Simulation summary

crystal & system & theory & remark & result \\
\hline
methylated amorphous SiO2 with 2.8 Si-CH3/nm² and 1.4 OH/nm² (model of SiOCH) & bis(cyclopentadienyl)dihydridomolybdenum adsorbed, 1.45 nm² cell & transition-state theory on HSE06-D3(BJ)//r2SCAN+rVV10 & not checked against measurements; one patch of a glass that a learned potential made; the slab may have a lower form & Arrhenius activation energy for molecular desorption (250 °C) 0.89 eV; base-10 logarithm of the rate constant for desorption of the intact molecule in s⁻¹ at 150 °C 6.6; base-10 logarithm of the rate constant for desorption of the intact molecule in s⁻¹ at 250 °C 8.6; base-10 logarithm of the rate constant for desorption of the intact molecule in s⁻¹ at 350 °C 10.0; base-10 logarithm of the rate constant for desorption of the intact molecule in s⁻¹ at 450 °C 10.9 \\
clean (0001) facet of Ru & NH3 adsorbed on a full inhibitor layer of aniline (bound by aniline → C6H6N* + ½ H2; 1.9 per nm²), 1.57 nm² cell & transition-state theory on rev-vdW-DF2//r2SCAN+rVV10 & r2SCAN+rVV10 missed its lab check on layers' densities and losses & Arrhenius activation energy for molecular desorption (250 °C) 0.74 eV; base-10 logarithm of the rate constant for desorption of the intact molecule in s⁻¹ at 150 °C 8.2; base-10 logarithm of the rate constant for desorption of the intact molecule in s⁻¹ at 250 °C 9.9; base-10 logarithm of the rate constant for desorption of the intact molecule in s⁻¹ at 350 °C 11.0; base-10 logarithm of the rate constant for desorption of the intact molecule in s⁻¹ at 450 °C 11.8 \\
clean (100) surface of TiN & tetrakis(dimethylamido)molybdenum adsorbed, 1.16 nm² cell & transition-state theory on rev-vdW-DF2//r2SCAN+rVV10 & not checked against measurements; crowded by its periodic images & Arrhenius activation energy for molecular desorption (250 °C) 2.40 eV; base-10 logarithm of the rate constant for desorption of the intact molecule in s⁻¹ at 150 °C -6.3; base-10 logarithm of the rate constant for desorption of the intact molecule in s⁻¹ at 250 °C -0.8; base-10 logarithm of the rate constant for desorption of the intact molecule in s⁻¹ at 350 °C 2.9; base-10 logarithm of the rate constant for desorption of the intact molecule in s⁻¹ at 450 °C 5.6 \\
a-TiO2 with a surface OH coverage of 4.1 per nm² & bis(ethylcyclopentadienyl)ruthenium adsorbed on a full inhibitor layer of (dimethylamino)trimethylsilane (bound by SiMe3(NMe2) + H* → SiC3H9* + C2H7N; 3.4 per nm²), less one molecule per cell,, 1.46 nm² cell & transition-state theory on rev-vdW-DF2//r2SCAN+rVV10 & not checked against measurements; one patch of a glass that a learned potential made; with estimated vibrations & Arrhenius activation energy for molecular desorption (250 °C) 0.78 eV; base-10 logarithm of the rate constant for desorption of the intact molecule in s⁻¹ at 150 °C 9.0; base-10 logarithm of the rate constant for desorption of the intact molecule in s⁻¹ at 250 °C 10.7; base-10 logarithm of the rate constant for desorption of the intact molecule in s⁻¹ at 350 °C 11.9 \\
a-Al2O3 with a surface OH coverage of 7.2 per nm² & MoOF4 adsorbed on a full inhibitor layer of acetic acid (bound by AcOH + OH* → C2H3O2* + H2O; 5.4 per nm²), less one molecule per cell,, 1.11 nm² cell & transition-state theory on optB88-vdW//r2SCAN+rVV10 & not checked against measurements; a better pose may have been missed; one patch of a glass that a learned potential made; the reference layer relaxed to a lower form; the slab has a lower form; with estimated vibrations & Arrhenius activation energy for molecular desorption (400 °C) 1.00 eV; base-10 logarithm of the rate constant for desorption of the intact molecule in s⁻¹ at 250 °C 8.4; base-10 logarithm of the rate constant for desorption of the intact molecule in s⁻¹ at 400 °C 10.5; base-10 logarithm of the rate constant for desorption of the intact molecule in s⁻¹ at 550 °C 11.9 \\
amorphous HfO2 with 6.7 OH per nm² & dichlorobis(cyclopentadienyl)hafnium adsorbed on a full inhibitor layer of aniline (bound by aniline + OH* → C6H6N* + H2O; 4.2 per nm²), 1.19 nm² cell & transition-state theory on HSE06-D3(BJ)//r2SCAN+rVV10 & not checked against measurements; one patch of a glass that a learned potential made; with estimated vibrations & Arrhenius activation energy for molecular desorption (250 °C) 0.67 eV; base-10 logarithm of the rate constant for desorption of the intact molecule in s⁻¹ at 150 °C 9.6; base-10 logarithm of the rate constant for desorption of the intact molecule in s⁻¹ at 250 °C 11.2; base-10 logarithm of the rate constant for desorption of the intact molecule in s⁻¹ at 350 °C 12.2 \\
clean (110) facet of W & HfCl4 adsorbed on a full inhibitor layer of 1,3-diisopropylimidazol-2-ylidene (bound by IiPr → C9H15N2* + ½ H2; 1.3 per nm²), 1.48 nm² cell & transition-state theory on r2SCAN+rVV10 & not checked against measurements; with estimated vibrations & Arrhenius activation energy for molecular desorption (250 °C) 2.30 eV; base-10 logarithm of the Arrhenius A factor for non-dissociative desorption in s⁻¹ at 250 °C 18.3; base-10 logarithm of the rate constant for desorption of the intact molecule in s⁻¹ at 150 °C -9.1; base-10 logarithm of the rate constant for desorption of the intact molecule in s⁻¹ at 250 °C -3.9; base-10 logarithm of the rate constant for desorption of the intact molecule in s⁻¹ at 350 °C -0.3 \\
amorphous Si3N4 with 4.3 NH2 and 4.3 NH per nm² & tricarbonyl(trimethylenemethane)ruthenium adsorbed on a full inhibitor layer of 2,2,6,6-tetramethyl-3,5-heptanedione (enol) (bound by Hthd + NH2* → C11H19O2* + NH3; 1.7 per nm²), less one molecule per cell,, 1.16 nm² cell & transition-state theory on ωB97M-V//r2SCAN+rVV10 & not checked against measurements; one patch of a glass that a learned potential made; the reference layer relaxed to a lower form; the slab has a lower form; with estimated vibrations & Arrhenius activation energy for molecular desorption (250 °C) 0.78 eV; base-10 logarithm of the rate constant for desorption of the intact molecule in s⁻¹ at 150 °C 8.3; base-10 logarithm of the rate constant for desorption of the intact molecule in s⁻¹ at 250 °C 10.1; base-10 logarithm of the rate constant for desorption of the intact molecule in s⁻¹ at 350 °C 11.3 \\